Simulation summary

Task: estimate the r²SCAN+rVV10 result for the reaction In-O + H2 → In-H + H-O of one molecule with one In-O bond in In<sub>2</sub>O<sub>3</sub> (amorphous) (at one 2.11 Å bond picked for a low transition state, with the attacked In bonded to 5 O, and the leaving O to 4 In at angles of 105°, 109° and 121° to the bond, in the product) (remark: a learned potential made the glass; other bonds change too; reducing the cations instead may be far more favourable; the molecule falls apart with no barrier; the attacked bond doesn't fully break).
Answer: distance from the attacked In to the leaving O 2.21 Å, distance from the attacked In to the molecule's attacking H 1.99 Å, distance from the molecule's attacking H to the transferred H 2.10 Å and distance from the leaving O to the transferred H 0.98 Å